r²SCAN run on Ni5Fe7 [P4/mmm, tetragonal] finished: mean interband contribution to Im ε between 800 and 2500 nm = 15.4, mean absorption cross section per unit volume of a small sphere in water at wavelengths from 700 to 1350 nm = 5.6 μm² per μm³, mean absorption cross section per unit volume of a small sphere in water at wavelengths from 400 to 700 nm = 13.8 μm² per μm³
r²SCAN with the gap of HSE06, with independent particles run on BeNaAs [P6_3/mmc, hexagonal] finished: maximum refractive index over all polarization directions at a wavelength of 1550 nm = 2.81
r²SCAN run on BaCu2SnS4 [P3121] finished: phonon thermal conductivity κ_ph in the direction where it is highest, from the Boltzmann equation with r2SCAN at room temperature = 1.90 W/m-K
strained cells' levels (r²SCAN, without spin-orbit coupling) run on chalcopyrite lithium selenoindate finished: deformation potential E_def of the valence band = 1.0 eV
r²SCANh run on SnZrO4 [P2/c, monoclinic] finished: low-frequency dielectric constant = 17.4
r²SCAN run on Co4ZrSc5 [P4/mmm, tetragonal] finished: net magnetic moment μ = 0.00 μ_B/atom
HSE06 run on Ta2Zn3O8 [C2/c, monoclinic] finished: ΔE_f = -2.32 eV per atom
r²SCAN run on LiAlSe2 (lithium aluminum diselenide) [Pna2_1, orthorhombic] finished: lattice contribution to the thermal conductivity along a at room temperature (Boltzmann transport, r2SCAN functional) = 8.81 W/m-K, lattice thermal conductivity along the b axis at room temperature (BTE, r2SCAN) = 8.59 W/m-K, r2SCAN BTE lattice thermal conductivity along c at room temperature = 9.78 W/m-K, phonon mean free path at 50% cumulative lattice thermal conductivity at room temperature (BTE, r2SCAN) = 159.4 nm, isotropic average of the lattice thermal conductivity tensor at room temperature without isotopic disorder (phonon Boltzmann equation, r2SCAN meta-GGA) = 9.48 W/m-K, Γ_4ph/Γ_total of heat-carrying phonons at room temperature (r2SCAN, BTE) = 11.3 %
Boltzmann equation in r²SCAN+U run on MoZr2O6 [P-1, triclinic] finished: wave-like tunneling fraction of the lattice thermal conductivity at room temperature from the Boltzmann transport equation with r2SCAN+U = 2.27 %, average phonon linewidth-to-frequency ratio at room temperature from the Boltzmann transport equation with r2SCAN+U = 1.38 %
harmonic phonons in HSE06 (as a correction to r²SCAN's) run on antifluorite dilithium telluride finished: average phonon frequency (HSE06) = 214 cm-1, harmonic ZPVE at the HSE06 level = 39.9 meV/atom, lowest HSE06 vibrational wavenumber among modes doubling the primitive unit cell (imaginary modes listed as negative) = 56 cm-1, upper limit of the phonon spectrum calculated with HSE06 = 401 cm-1
r²SCAN run on (131) GaV3N surface [Cmcm, orthorhombic] finished: surface energy σ = 2.17 J/m^2
HSE06 with independent particles run on delafossite CuInO2 [R-3m] finished: HSE06 high-frequency dielectric constant in the independent-particle approximation = 4.08, HSE06 absorption coefficient at 193 nm = 57.38 per μm